CoFe7 (P-6m2), (11-20) slab, 3.6 Å thick film / PBEsol (remark: doubtful: the cells may differ in a second way, such as a distortion that only some of them made, so their differences needn't come from the stated change) / density of states within about 0.2 eV of the Fermi level 0.933 states/eV per atom / spin polarisation near the Fermi level -62.40 % / largest spin moment on one atom 2.943 μB
Hf5C4N (C2/m) / BEEF-vdW (remark: doubtful: it includes the strain energy of another functional's geometry) / formation energy -1.19 eV per atom
PtCo4Ir3 (P4mm) / HSE06 (remark: doubtful: it includes the strain energy of another functional's geometry) / formation energy -0.07 eV per atom
GaCu2Ti (Fm-3m), substitutional platinum on the copper site (Pt_{Cu}), on 1 of 16 sublattice sites / mBEEF / density of states within about 0.4 eV of the Fermi level 0.372 states/eV per atom
Pt3Rh2 (I4/mmm), (110) slab, 7.7 Å thick film / PET-MAD-S 1.6 (machine-learned potential) / surface energy 2.25 J/m²
Mo4W3Ta (Pmmm) / PBEsol / density of states within about 0.4 eV of the Fermi level 0.474 states/eV per atom
Bi3Sb3Se2Te7 (P3m1), substitutional bromine on the tellurium site (Br_{Te}) (site 7 of 7), on 1 of 21 sublattice sites / HSE06+D3(BJ) / calculated widest gap near the Fermi level 0.660 eV / calculated gap between filled and empty levels 0.000 eV
Zn9AgCo2 (P4/mmm), neutral silver on the cobalt site (Ag_{Co}), 48-atom supercell, elemental reference states / r²SCAN+rVV10 / formation energy 0.13 eV